Calculated properties

the aqueous oxidation of the Si-Si bond of SiH(SiH3)F-SiH3 (a cluster model of silicon) by H2O2 with NH3 (3 further explicit waters, etchant at 1 mol/L, its parts already together, multistep oxidation) was studied in PBE0-D3(BJ)/SMD//B3LYP-D4 (remark: this method missed its lab check; the change with temperature is unreliable), where its decadic logarithm of the Eyring–Polanyi rate per bond in s⁻¹ at 80 °C with the pre-formed etchant complex at 1 mol dm⁻³ equals 6.1.
aqueous-phase In–O bond scission by HF + H3O⁺ in the In2O3 model cluster In(OH)2(H2O)-OIn(OH)2(H2O) (3 further explicit waters, etchant at 1 mol/L, its parts already together, a path on which the metal first binds the new group) was studied in LC-ωPBE-D3(BJ)/SMD//B3LYP-D4 (remark: this method missed its lab check; the change with temperature is unreliable; a structure keeps a stray imaginary mode; the metal has fewer neighbors than in many solids, so may react far more easily than its film; the metal may hold too few waters; ωB97M-V's barriers on metals are below measured ones; forms with a further bridge, which can be much lower, were left out), where its decadic logarithm of the Eyring–Polanyi rate per bond in s⁻¹ at 80 °C with the pre-formed etchant complex at 1 mol dm⁻³ equals 6.4.
the F⁻-induced scission of the In–O bond of In(OH)2(H2O)-OSi(OH)3 (a model cluster for In silicate) in water (3 further explicit waters, etchant at 1 mol/L, a path on which the metal first binds the new group) was studied in ωB97M-V/C-PCM//B3LYP-D4 (remark: this method missed its lab check; the change with temperature is unreliable; the metal has fewer neighbors than in many solids, so may react far more easily than its film; the metal may hold too few waters; ωB97M-V's barriers on metals are below measured ones; forms with a further bridge, which can be much lower, were left out), where its log10 of the reaction rate per bond in 1/s from the Eyring equation at 80 °C with 1 M etchant equals 9.1.
the aqueous cleavage of the Si-O bond of Si(CH3)2-O in the ring Si(CH3)2O(SiH2O) (a cluster model of a low-k organosilicate) by HF2⁻ (3 further explicit waters, etchant at 1 mol/L, associative path) was studied in ωB97M-V/C-PCM//B3LYP-D4 (remark: this method missed its lab check; the change with temperature is unreliable), where its log10 of the reaction rate per bond in 1/s from the Eyring equation at 80 °C with 1 M etchant equals 6.1.
Within ωB97M-V/C-PCM//B3LYP-D4, aqueous cleavage of the Hf-O bond in Hf(OH)3-OZr(OH)3 (cluster model of doped or mixed HfO2) by HF with H3O⁺ (3 further explicit waters, etchant at 1 mol/L, its parts already together, a path on which the metal first binds the new group) (remark: this method missed its lab check; the change with temperature is unreliable; the metal has fewer neighbors than in many solids, so may react far more easily than its film; the metal may hold too few waters; ωB97M-V's barriers on metals are below measured ones; forms with a further bridge, which can be much lower, were left out) is found to have a decadic logarithm of the Eyring–Polanyi rate per bond in s⁻¹ at 80 °C with the pre-formed etchant complex at 1 mol dm⁻³ of 4.4.
Within ωB97M-V/C-PCM//B3LYP-D4, the aqueous cleavage of the Sn-O bond of Sn(CH3)(OH)2-OSn(OH)2CH3 (a cluster model of a tin-oxo resist) by HO2⁻ (keeping its O-O bond) (3 further explicit waters, etchant at 1 mol/L, a path on which the metal first binds the new group) (remark: this method missed its lab check; the change with temperature is unreliable; a lower path may exist; the metal has fewer neighbors than in many solids, so may react far more easily than its film; the metal may hold too few waters; ωB97M-V's barriers on metals are below measured ones; forms with a further bridge, which can be much lower, were left out) is found to have a log10 of the reaction rate per bond in 1/s from the Eyring equation at 80 °C with 1 M etchant of 7.5.
Within ωB97M-V/C-PCM//B3LYP-D4, Si–O scission in SiO2 by F⁻(aq) with NH4⁺(aq) (cluster model: SiF3-OSiH3) (3 further explicit waters, etchant at 1 mol/L, its parts already together, associative path) (remark: this method missed its lab check; the change with temperature is unreliable) is found to have a decadic logarithm of the Eyring–Polanyi rate per bond in s⁻¹ at 80 °C with the pre-formed etchant complex at 1 mol dm⁻³ of 6.7.
Within PBE0-D3(BJ)/SMD//B3LYP-D4, Si–Ge scission in SiGe by F⁻(aq) with NH4⁺(aq) (cluster model: SiH3-GeH3) (3 further explicit waters, etchant at 1 mol/L, its parts already together, associative path) (remark: this method missed its lab check; the change with temperature is unreliable; ωB97M-V's barriers for Ge and SiGe are far above those from measured etch rates) is found to have a decadic logarithm of the Eyring–Polanyi rate per bond in s⁻¹ at 80 °C with the pre-formed etchant complex at 1 mol dm⁻³ of -0.3.
the aqueous cleavage of the Ge-Ge bond of Ge(OH)2-Ge on an edge of a ten-atom cage cut from germanium and capped with H, as on a (100) face (a cluster model of germanium) by HF2⁻ (3 further explicit waters, etchant at 1 mol/L, associative path) was studied in LC-ωPBE-D3(BJ)/SMD//B3LYP-D4 (remark: this method missed its lab check; the change with temperature is unreliable; ωB97M-V's barriers for Ge and SiGe are far above those from measured etch rates), where its log10 of the reaction rate per bond in 1/s from the Eyring equation at 80 °C with 1 M etchant equals -8.5.
Within r2SCAN-D4/SMD//B3LYP-D4, the aqueous cleavage of the Si-Si bond of SiH2-SiH2 in the ring SiH2(SiH2)4 (a cluster model of amorphous silicon) by water (3 further explicit waters, in pure water, direct path with no adduct) (remark: this method missed its lab check; the change with temperature is unreliable) is found to have a log10 of the Eyring rate constant per bond (s⁻¹) in pure water at 80 °C of -4.7 and a log10 of the Eyring rate constant per bond (s⁻¹) in pure water at 160 °C of -3.0.
Within LC-ωPBE-D3(BJ)/SMD//B3LYP-D4, the aqueous oxidation of the Si-Sb bond of Si(OH)3-SbH2 (a cluster model of antimony-doped silicon) by H2O2 (3 further explicit waters, etchant at 1 mol/L, multistep oxidation) (remark: this method missed its lab check; the change with temperature is unreliable) is found to have a log10 of the reaction rate per bond in 1/s from the Eyring equation at 80 °C with 1 M etchant of -6.7.
Within r2SCAN-D4/SMD//B3LYP-D4, hydrolysis of SiH2(OH)–GeH3 (a cluster mimicking SiGe) at the Si–Ge bond promoted by NH3(aq) (3 further explicit waters, etchant at 1 mol/L, associative path) (remark: this method missed its lab check; the change with temperature is unreliable; ωB97M-V's barriers for Ge and SiGe are far above those from measured etch rates) is found to have a log10 of the reaction rate per bond in 1/s from the Eyring equation at 80 °C with 1 M etchant of 5.3.